Calculated properties

Task: estimate the HSE06 on r2SCAN geometries result for an O atom (bonded to 1 In, 1 Ga and 1 Zn; to 1 In, 1 Ga and 2 Zn without the defect; 2.25 Å from the defect) at an O vacancy (charge +2; the missing O was bonded to 1 In, 1 Ga and 2 Zn; nearest metals Zn at 2.2 Å, In at 2.5 Å, Ga at 2.7 Å, Zn at 3.0 Å and In at 3.5 Å) in amorphous InGaZnO4 quenched at 3 K/ps (remark: such values missed their lab check; a learned potential made the glass; includes a lasting rearrangement of the glass).
Answer: C_Q(¹⁷O) -2.08 MHz